First-principles data

Crystal  Symmetry  Case  Functional  Remark  Distance between the Ti-N neighbours that the load stretches most (at 17.5% shear strain) [Å]  Distance between the Ti-N neighbours that the load stretches most (at 21% shear strain) [Å]  Distance between the Ti-N neighbours that the load stretches most (at 24.5% shear strain) [Å]  Distance between the Ti-N neighbours that the load stretches most (at 28% shear strain) [Å]
TiN  Fm-3m  in shear on (111) along [-1-12], other stresses relaxed  r²SCAN  past the first instability in r2SCAN  2.299  2.345  2.393  2.445